Computed values

Cd(0001) on TiO2(101) (anatase structure); r2SCAN+rVV10; spacing 2.56 Å
CoAl(110)/Sr-terminated SrHfO3(010) interface; r2SCAN+rVV10; spacing 2.68 Å
RuAl(110)/Mo2C(101) interface; r2SCAN+rVV10; spacing 1.71 Å
Ru(0001)/Mo2C(111) interface; r2SCAN+rVV10; spacing 1.60 Å
TiAl(101)/Ni2B(101) interface; r2SCAN+rVV10; spacing 1.76 Å
CuZn(110)/LaAlO3(11−20) interface; r2SCAN+rVV10; spacing 2.27 Å
Ir(001)/CaCO3(10−14) interface; r2SCAN+rVV10; spacing 2.15 Å
Fe(110) on Ca-ended CaZrO3(010) (orthorhombic perovskite structure); r2SCAN+rVV10; spacing 2.40 Å